Formula; Case; Functional; Remark; Result
a-SiO₂ substrate with 4.1 Si-CH₃ sites per square nanometre; (1-ethyl-1,4-cyclohexadiene)(ethylbenzene)ruthenium adsorbed, 1.45 nm² of surface per supercell; transition-state theory on optB88-vdW//r2SCAN+rVV10; "not checked against measurements; one patch of a glass that a learned potential made; the slab may have a lower form"; "kB T² d ln k_des/dT for molecular desorption at 250 °C 0.89 eV; log10[k_des,mol (s⁻¹)] at 150 °C 7.7; log10[k_des,mol (s⁻¹)] at 250 °C 9.7; log10[k_des,mol (s⁻¹)] at 350 °C 11.1; log10[k_des,mol (s⁻¹)] at 450 °C 12.1"
H-covered Ru(0001) (1 ML, fcc sites); MoF6 adsorbed, 1.01 nm² of surface per supercell; transition-state theory on optB88-vdW//r2SCAN+rVV10; "not checked against measurements; a structure isn't fully relaxed; another reaction may be faster"; "kB T² d ln k_des/dT for molecular desorption at 250 °C 0.52 eV; log10[k_des,mol (s⁻¹)] at 150 °C 8.8; log10[k_des,mol (s⁻¹)] at 250 °C 10.0; log10[k_des,mol (s⁻¹)] at 350 °C 10.8; log10[k_des,mol (s⁻¹)] at 450 °C 11.4"
bare TiN(100); "RuO4 adsorbed on a full inhibitor layer of acetic acid (bound by AcOH → C2H3O2* + ½ H2; 5.6 per nm²), less one molecule per cell,, 1.78 nm² cell"; transition-state theory on r2SCAN+rVV10; "not checked against measurements; its electronic state is in doubt; with estimated vibrations"; "kB T² d ln k_des/dT for molecular desorption at 250 °C 5.21 eV; log10(A_des / s⁻¹) for molecular desorption at 250 °C 17.8; log10[k_des,mol (s⁻¹)] at 150 °C -44.3; log10[k_des,mol (s⁻¹)] at 250 °C -32.4; log10[k_des,mol (s⁻¹)] at 350 °C -24.3"
bare W(110); "tetrakis(dimethylamido)hafnium adsorbed on a full inhibitor layer of acetone (bound by acetone → C3H5O* + ½ H2; 4.7 per nm²), less one molecule per cell,, 1.48 nm² cell"; transition-state theory on rev-vdW-DF2//r2SCAN+rVV10; "not checked against measurements; with estimated vibrations"; "kB T² d ln k_des/dT for molecular desorption at 250 °C 0.68 eV; log10[k_des,mol (s⁻¹)] at 150 °C 11.0; log10[k_des,mol (s⁻¹)] at 250 °C 12.6"
amorphous Al₂O₃ with 7.2 × 10¹⁴ F atoms/cm²; bis(ethylbenzene)molybdenum adsorbed, 2.22 nm² of surface per supercell; transition-state theory on r2SCAN+rVV10; "not checked against measurements; a structure isn't fully relaxed; one patch of a glass that a learned potential made; the slab has a lower form"; "kB T² d ln k_des/dT for molecular desorption at 250 °C 1.17 eV; log10(A_des / s⁻¹) for molecular desorption at 250 °C 18.3; log10[k_des,mol (s⁻¹)] at 150 °C 4.3; log10[k_des,mol (s⁻¹)] at 250 °C 7.0; log10[k_des,mol (s⁻¹)] at 350 °C 8.8; log10[k_des,mol (s⁻¹)] at 450 °C 10.1"
amorphous Si3N4 with 4.3 NH2 and 4.3 NH per nm²; "tetrakis(dimethylamido)hafnium adsorbed on a full inhibitor layer of 1,2-ethanedithiol (bound by ethanedithiol + NH2* → C2H5S2* + NH3; 3.4 per nm²), 1.16 nm² cell"; transition-state theory on r2SCAN+rVV10; "not checked against measurements; one patch of a glass that a learned potential made; the reference layer relaxed to a lower form; the slab has a lower form; with estimated vibrations"; "kB T² d ln k_des/dT for molecular desorption at 250 °C 0.79 eV; log10(A_des / s⁻¹) for molecular desorption at 250 °C 20.0; log10[k_des,mol (s⁻¹)] at 150 °C 10.5; log10[k_des,mol (s⁻¹)] at 250 °C 12.3"
θ-TaN(0001), with a full layer of NH in the places of the next N; (dimethylamino)trimethylsilane adsorbed, 0.89 nm² of surface per supercell; transition-state theory on rev-vdW-DF2//r2SCAN+rVV10; "not checked against measurements; a structure isn't fully relaxed; its electronic state is in doubt"; "kB T² d ln k_des/dT for molecular desorption at 250 °C 0.47 eV; log10[k_des,mol (s⁻¹)] at 150 °C 11.8; log10[k_des,mol (s⁻¹)] at 250 °C 12.9"
amorphous Ta2O5 with 4.7 OH per nm², carrying the product of O-H* + Ru(acac)2(CO)2 → O-Ru(acac)(CO)2* + Hacac; H2 adsorbed, 1.27 nm² cell; transition-state theory on ωB97M-V//r2SCAN+rVV10; "not checked against measurements; one patch of a glass that a learned potential made; the precursor's own reaction is doubtful; the reference surface relaxed to a lower form; the slab has a lower form"; "kB T² d ln k_des/dT for molecular desorption at 250 °C 0.01 eV; log10[k_des,mol (s⁻¹)] at 150 °C 12.2; log10[k_des,mol (s⁻¹)] at 250 °C 12.3; log10[k_des,mol (s⁻¹)] at 350 °C 12.3; log10[k_des,mol (s⁻¹)] at 450 °C 12.3"
amorphous HfO2 with 6.7 OH per nm²; Ge2H6 adsorbed, 1.19 nm² cell; transition-state theory on r2SCAN+rVV10; "not checked against measurements; one patch of a glass that a learned potential made"; "kB T² d ln k_des/dT for molecular desorption at 250 °C 0.52 eV; log10(A_des / s⁻¹) for molecular desorption at 250 °C 15.4; log10[k_des,mol (s⁻¹)] at 150 °C 9.3; log10[k_des,mol (s⁻¹)] at 250 °C 10.5; log10[k_des,mol (s⁻¹)] at 350 °C 11.3; log10[k_des,mol (s⁻¹)] at 450 °C 11.8"
amorphous MoO₃ surface bearing 4.1 OH groups per square nanometer, a model of the native oxide on Mo metal; "tricarbonyl(trimethylenemethane)ruthenium adsorbed on a full inhibitor layer of aniline (bound by aniline + OH* → C6H6N* + H2O; 2.7 per nm²), 1.46 nm² of surface per supercell"; transition-state theory on HSE06-D3(BJ)//r2SCAN+rVV10; "not checked against measurements; one patch of a glass that a learned potential made; with estimated vibrations"; "kB T² d ln k_des/dT for molecular desorption at 250 °C 0.75 eV; log10[k_des,mol (s⁻¹)] at 150 °C 8.6; log10[k_des,mol (s⁻¹)] at 250 °C 10.3; log10[k_des,mol (s⁻¹)] at 350 °C 11.5"
bare W-terminated WC(0001); "HfCl4 adsorbed on a full inhibitor layer of aniline (bound by aniline → C6H6N* + ½ H2; 3.4 per nm²), less one molecule per cell,, 0.88 nm² of surface per supercell"; transition-state theory on rev-vdW-DF2//r2SCAN+rVV10; "not checked against measurements; the layer has a lower form; with estimated vibrations"; "kB T² d ln k_des/dT for molecular desorption at 250 °C 1.60 eV; log10[k_des,mol (s⁻¹)] at 150 °C -1.5; log10[k_des,mol (s⁻¹)] at 250 °C 2.2; log10[k_des,mol (s⁻¹)] at 350 °C 4.6"
bare Co(0001); tricarbonyl(cycloheptatriene)molybdenum adsorbed, 0.84 nm² cell; transition-state theory on r2SCAN+rVV10; -; "kB T² d ln k_des/dT for molecular desorption at 250 °C 2.87 eV; log10(A_des / s⁻¹) for molecular desorption at 250 °C 20.7; log10[k_des,mol (s⁻¹)] at 150 °C -13.6; log10[k_des,mol (s⁻¹)] at 250 °C -7.0; log10[k_des,mol (s⁻¹)] at 350 °C -2.6; log10[k_des,mol (s⁻¹)] at 450 °C 0.6"
bare Cu(111) surface; "tricarbonyl(trimethylenemethane)ruthenium adsorbed on a full inhibitor layer of butyl(dimethylamino)dimethylsilane (bound by SiMe2(nBu)(NMe2) → SiC8H20N* + ½ H2; 1.3 per nm²), less one molecule per cell,, 1.48 nm² of surface per supercell"; transition-state theory on optB88-vdW//r2SCAN+rVV10; "not checked against measurements; with estimated vibrations"; "kB T² d ln k_des/dT for molecular desorption at 250 °C 0.65 eV; log10[k_des,mol (s⁻¹)] at 150 °C 10.3; log10[k_des,mol (s⁻¹)] at 250 °C 11.8; log10[k_des,mol (s⁻¹)] at 350 °C 12.8"
a-WO₃ surface (4.1 OH nm⁻²) representing the native oxide of tungsten; "MoO2Cl2 adsorbed on a full inhibitor layer of butylphosphonic acid (bound by BuPO3H2 + OH* → PC4H10O3* + H2O; 1.4 per nm²), less one molecule per cell,, 1.46 nm² of surface per supercell"; transition-state theory on HSE06-D3(BJ)//r2SCAN+rVV10; "not checked against measurements; one patch of a glass that a learned potential made; with estimated vibrations"; "kB T² d ln k_des/dT for molecular desorption at 400 °C 0.91 eV; log10[k_des,mol (s⁻¹)] at 250 °C 9.1; log10[k_des,mol (s⁻¹)] at 400 °C 11.1; log10[k_des,mol (s⁻¹)] at 550 °C 12.3"
amorphous TiO₂ surface with an OH density of 4.1 nm⁻² and chemisorbed O-MoH(C₅H₅)₂* formed when MoCp2H2 reacts at O-H* and releases H₂; H2 adsorbed, 1.46 nm² of surface per supercell; transition-state theory on HSE06-D3(BJ)//r2SCAN+rVV10; "not checked against measurements; one patch of a glass that a learned potential made"; "kB T² d ln k_des/dT for molecular desorption at 250 °C 0.02 eV; log10[k_des,mol (s⁻¹)] at 150 °C 12.1; log10[k_des,mol (s⁻¹)] at 250 °C 12.2; log10[k_des,mol (s⁻¹)] at 350 °C 12.2; log10[k_des,mol (s⁻¹)] at 450 °C 12.2"
bare tetragonal W₂N(001), β-Mo₂N-type; "HfCl4 adsorbed on a full inhibitor layer of (dimethylamino)trimethylsilane (bound by SiMe3(NMe2) → SiC5H14N* + ½ H2; 2.0 per nm²), less one molecule per cell,, 1.46 nm² of surface per supercell"; transition-state theory on optB88-vdW//r2SCAN+rVV10; "not checked against measurements; its electronic state is in doubt; the slab has a lower form; with estimated vibrations"; "kB T² d ln k_des/dT for molecular desorption at 250 °C 3.07 eV; log10[k_des,mol (s⁻¹)] at 150 °C -18.0; log10[k_des,mol (s⁻¹)] at 250 °C -11.0; log10[k_des,mol (s⁻¹)] at 350 °C -6.3"
native copper oxide modeled as Cu₂O(100) with 5.6 bridging OH nm⁻²; "HfCl4 adsorbed on a full inhibitor layer of bis(dimethylamino)dimethylsilane (bound by SiMe2(NMe2)2 + H* → SiC4H12N* + C2H7N; 1.4 per nm²), less one molecule per cell,, 1.43 nm² of surface per supercell"; transition-state theory on r2SCAN+rVV10; "not checked against measurements; with estimated vibrations"; "kB T² d ln k_des/dT for molecular desorption at 250 °C 1.86 eV; log10(A_des / s⁻¹) for molecular desorption at 250 °C 17.1; log10[k_des,mol (s⁻¹)] at 150 °C -5.1; log10[k_des,mol (s⁻¹)] at 250 °C -0.8; log10[k_des,mol (s⁻¹)] at 350 °C 2.0"
a-Si₂N₂O with NH₂, OH and NH surface densities of 1.7, 3.4 and 3.4 nm⁻²; bis(ethylbenzene)molybdenum adsorbed, 1.18 nm² of surface per supercell; transition-state theory on ωB97M-V//r2SCAN+rVV10; "not checked against measurements; one patch of a glass that a learned potential made; the slab has a lower form"; "kB T² d ln k_des/dT for molecular desorption at 250 °C 0.98 eV; log10[k_des,mol (s⁻¹)] at 150 °C 6.3; log10[k_des,mol (s⁻¹)] at 250 °C 8.6; log10[k_des,mol (s⁻¹)] at 350 °C 10.1; log10[k_des,mol (s⁻¹)] at 450 °C 11.1"
AlN(0001), with NH2 on three in four of the top Al atoms and NH3 on the rest, carrying the product of N-H* + MoCp2H2 → N-MoH2(C5H5)* + CpH; H2 adsorbed, 1.00 nm² of surface per supercell; transition-state theory on optB88-vdW//r2SCAN+rVV10; "not checked against measurements; the polar slab has an unscreened field; the precursor's own reaction is doubtful"; "kB T² d ln k_des/dT for molecular desorption at 250 °C 0.02 eV; log10[k_des,mol (s⁻¹)] at 150 °C 12.8; log10[k_des,mol (s⁻¹)] at 250 °C 12.8; log10[k_des,mol (s⁻¹)] at 350 °C 12.8; log10[k_des,mol (s⁻¹)] at 450 °C 12.8"
bare C54-TiSi2(001); methoxo(methyl)bis(methylcyclopentadienyl)hafnium adsorbed, 1.57 nm² cell; transition-state theory on optB88-vdW//r2SCAN+rVV10; "not checked against measurements; a lower, reacted state exists; the slab has a lower form"; "kB T² d ln k_des/dT for molecular desorption at 250 °C 1.73 eV; log10[k_des,mol (s⁻¹)] at 150 °C 0.9; log10[k_des,mol (s⁻¹)] at 250 °C 4.9; log10[k_des,mol (s⁻¹)] at 350 °C 7.5; log10[k_des,mol (s⁻¹)] at 450 °C 9.4"
bare Mo(110) surface; "Si(NCO)4 adsorbed on a full inhibitor layer of aniline (bound by aniline → C6H6N* + ½ H2; 2.6 per nm²), less one molecule per cell,, 1.54 nm² of surface per supercell"; transition-state theory on r2SCAN+rVV10; "not checked against measurements; with estimated vibrations"; "kB T² d ln k_des/dT for molecular desorption at 250 °C 3.11 eV; log10(A_des / s⁻¹) for molecular desorption at 250 °C 23.7; log10[k_des,mol (s⁻¹)] at 150 °C -13.3; log10[k_des,mol (s⁻¹)] at 250 °C -6.2; log10[k_des,mol (s⁻¹)] at 350 °C -1.4"